Calculated properties

TiIrO4 (Cmmm) | GGA-PBE | unit cell dimension a 6.483 Å | cell parameter along the b axis 6.532 Å | unit-cell parameter c 3.092 Å
IrCo2Ni (P2_1/m) | PET-OMat-S (machine-learned potential) (remark: without LO-TO splitting) | highest phonon wavenumber at q = 0 (without LO–TO splitting) 262 cm^-1
Ca10ZnCdO12 (C2/m) | GGA-PBE | formation energy from the elements -2.65 eV/atom
CdZnSSe (Pmm2), neutral S vacancy, under +0.75% of biaxial strain in the (100) plane ({100} on the underlying tetragonal axes), 32-atom cell, from the pure elements | revPBE+D3(BJ) (remark: doubtful: it includes the strain energy of another functional's geometry) | formation enthalpy 3.11 eV
HfZr2N3(10-10) (P-3m1), 11.1 Å thick film | optB88-vdW | calculated VBM–CBM gap 0.00 eV
W4Co4B2AsP (Pm) | GGA-PBEsol | formation energy from the elements -0.37 eV/atom
Cs2SnPbCl3Br3 (Pm) | LDA (remark: doubtful: it includes the strain energy of another functional's geometry) | formation energy from the elements -1.55 eV/atom
ZrSiO4(1 1 0) (I4_1/amd), 9.4 Å thick film | HSE06@PBE | calculated VBM–CBM gap 6.32 eV [observed: bulk ZrSiO4 (body-centred tetragonal, I41/amd): band gap 6.5 eV (approximate experimental value)]
Be2LaYO5 (Cc) | GGA-PBE | reciprocal of the direction-averaged inverse hole effective mass 1.596 m_e
D022 TiAl3(1 0 0) (I4/mmm), 5.7 Å thick film | GGA-PBE (remark: doubtful: it includes the strain energy of another functional's geometry) | surface energy γ 1.79 J/m^2
zinc-blende InP (F-43m), (110) surface, 10.5 Å film | PBE0@PBE | IP 5.92 eV [observed: ionisation energy 5.77 eV (single crystal, (110) face, 1x1 surface)]
PdPtTe4 (C2/m) | LAK (remark: doubtful: it includes the strain energy of another functional's geometry) | formation energy from the elements -0.31 eV/atom
2H-SnS2 (P-3m1), sheet, 2 layers | HSE06@PBE | calculated lowest direct band-gap energy E_dir 2.529 eV [observed: bulk SnS2 (CdI2 type, P-3m1): smallest direct gap 2.88 eV (single crystal, forbidden direct transitions, optical absorption)]
SiGeO4(1 0 0) (Cmmm), 9.2 Å thick film | revPBE | IP 7.59 eV
Sb2SeTe2, sheet, in-plane strain ε_xx = ε_yy = +0.75% | GGA-PBE | calculated largest spacing between adjacent energy levels near the Fermi level 0.780 eV | calculated E_gap (HOMO-LUMO) 0.780 eV
ScHf3 (P6_3/mmc) | GGA-PBE | N(E) within ~0.2 eV of E_F 0.737 states/eV per atom